{"formula": "wurtzite GaN", "sg": "P63mc", "case": "In on Ga's site next to a vacancy of Ga, charge 0, spin 3/2, about Cs symmetry, nucleus: Ga with 4 N at 1.93 to 1.94 Å, 3.91 Å from the atom with the most spin, mean of 2 alike", "xc": "PBEsol on HSE06 geometries", "remark": "the isotropic part lacks core polarization", "⁶⁹Ga isotropic hyperfine coupling [MHz]": -27.1, "axial hyperfine coupling constant b of ⁶⁹Ga (with A∥ = a + 2b) [MHz]": 1.26}